{"compound": "Ge3AsTe6", "space_group": "P21/m", "method": "r2SCAN+rVV10", "occupation n_4p per As atom": 3.2, "mean energy of the filled arsenic 4p states measured from the Fermi level [eV]": -3.75, "occupation n_5s per Te atom": 1.8, "mean energy of the filled tellurium 5s states measured from the Fermi level [eV]": -11.29, "occupation n_5p per Te atom": 4.0, "mean energy of the filled tellurium 5p states measured from the Fermi level [eV]": -2.93}
{"compound": "LaFe2Ga2B", "space_group": "P4/mmm", "method": "r2SCAN meta-GGA", "400–700 nm absorption cross section per volume of a sphere in water in the small-particle limit [μm²/μm³]": 15, "700–1350 nm absorption cross section per volume of a sphere in water in the small-particle limit [μm²/μm³]": 6.0}
{"compound": "trigonal CsPm(SO₄)₂", "space_group": "P3̄, trigonal", "method": "r2SCAN meta-GGA", "volume per atom [A^3/atom]": 18.5}
{"compound": "cubic Na₆VI₈", "space_group": "Fm3̄m, cubic", "method": "r2SCAN+U+rVV10", "energy offset ΔE to the next same-spin valence band [eV]": 0.00}
{"compound": "Nb2WCo9", "space_group": "P4/mmm", "method": "r2SCAN meta-GGA", "ħω_p [eV]": 3.57, "v_F,rms [×10⁵ m/s]": 3.55, "ρ·λ [×10⁻¹⁶ Ω m²]": 16.3, "ω_p,min [eV]": 3.20, "ω_p,max [eV]": 3.74, "resistivity × MFP along the best axis [×10⁻¹⁶ Ω m²]": 14.3}
{"compound": "orthorhombic NaCoPu₂O₈", "space_group": "Cmmm, orthorhombic", "method": "r2SCAN meta-GGA", "theoretical E_g [eV]": 0.00}
{"compound": "cubic K₄MgU₃O₁₂", "space_group": "Im3̄m, cubic", "method": "r2SCAN meta-GGA", "volume per atom [A^3/atom]": 15.2}
{"compound": "Zn4NiSe5", "space_group": "P1", "method": "r2SCAN meta-GGA", "net magnetization [Bohr magnetons per atom]": 0.00}